With PET-OMat-S (machine-learned potential), we obtain for Mn2Co2N in Cmmm (remark: without LO-TO splitting) a highest phonon wavenumber at q = 0 (without LO–TO splitting) of 557 cm⁻¹.
Calculations on rhombohedral ZrNb$_4$C$_2$N$_3$ in R3m (biaxially strained by +1.6% in the (0001) plane) with GGA-PBEsol yield a length of lattice vector a of 3.193 Å, a lattice parameter c of 37.97 Å, a ρ of 7.858 g cm⁻³, an average nearest-neighbor distance ⟨d$_{NN}$⟩ of 2.215 Å, a shortest Nb–X distance (X in the first shell) of 2.186 Å and a longest Nb–neighbour distance in the first coordination sphere of 2.270 Å.
With MACE-MPA-0 (machine-learned potential), we obtain for hexagonal GdCuSn in P6$_3$mc (ε_[1$\bar{1}$00] = -1%, uniaxial) an E(ε) − E(0) of 0.829 meV per atom and an applied uniaxial stress (σ > 0 for tension) of -1.195 GPa.
Calculations on monoclinic CsSrCl$_3$ in Cm (ε_[100] = +0.75%, uniaxial) with optB88-vdW (remark: doubtful) yield an orientationally averaged effective hole mass (harmonic average) of 2.127 mₑ, an E(ε) − E(0) of 0.146 meV per atom and an applied uniaxial stress (σ > 0 for tension) of 0.174 GPa.
With GGA-PBE, we obtain for a sheet of W2SSe3 a calculated band gap of 1.69 eV.
With PET-OMat-S+D3(BJ) (machine-learned potential), we obtain for trigonal Al$_4$Te$_2$SeS in P3m1 (biaxially strained by +0.8% in the (0001) plane) an atomic volume of 26.8 Å³/atom.
With GGA-PBEsol, we obtain for tetragonal Pb$_2$HgSn$_2$Te$_5$ in P4mm (at p = 2 GPa) a density of states within about 0.2 eV of the Fermi energy of 0.310 states/eV per atom.
Calculations on Li2In2SiGe3O12 in P1 with PBE0 yield a calculated minimum direct energy gap of 5.356 eV.
Calculations on CsSnI3 in Pm-3m (on the lattice of CsSnBr3) with vdW-DF-cx yield a longitudinal sound velocity v$_l$ (polycrystalline) of 3.331 km s⁻¹, a S-wave velocity of the polycrystalline material of 1.617 km s⁻¹ and a θ$_D$^el of 158.4 K.
Calculations on monoclinic PtPdNi$_2$ in Cm (non-spin-polarized) with GGA-PBEsol yield a density of states within about 0.2 eV of the Fermi energy of 2.367 states/eV per atom and a ⟨v$_F$⟩ of 1.902 10⁵ m/s.
Calculations on Ga4Te2SeS in P3m1 with MACE-MPA-0+D3(BJ) (machine-learned potential) yield a shear modulus (VRH average) of 18.43 GPa, a modulus of elasticity (Hill average) of 46.03 GPa, a single-crystal elastic constant C11 of 68.55 GPa, a single-crystal elastic constant C12 of 20.73 GPa, a single-crystal elastic constant C13 of 13.62 GPa and a single-crystal elastic constant C33 of 47.93 GPa.
With GGA-PBE, we obtain for MoGeSi in I4mm (+0.75% uniaxial strain along [001]) a density of states within about 0.2 eV of the Fermi energy of 0.135 states/eV per atom, a ⟨v$_F$⟩ of 4.150 10⁵ m/s, an E(ε) − E(0) of 0.919 meV per atom and an applied uniaxial stress (σ > 0 for tension) of 2.418 GPa.
With GW (G0W0@PBE), we obtain for Ga2AlP3 in P3m1 a calculated band gap of 2.21 eV.
With GGA-PBEsol, we obtain for a freestanding sheet of PbSe (uniaxially strained in-plane by +1%, normal to a shortest lattice vector) an orientationally averaged effective hole mass (harmonic average) of 0.117 mₑ, an E(ε) − E(0) of 0.483 meV per atom and an in-plane uniaxial stress (+ tensile, − compressive) of 0.344 N/m.
Calculations on rhombohedral ZrWN$_2$ in R$\bar{3}$m with GGA-PBE yield a density of states within about 0.2 eV of the Fermi energy of 0.487 states/eV per atom and a ⟨v$_F$⟩ of 6.030 10⁵ m/s.
Calculations on orthorhombic InB$_2$As$_3$ in Cmc2$_1$ (at p = 16 GPa) with GGA-PBE yield a density of states within about 0.4 eV of the Fermi energy of 0.209 states/eV per atom.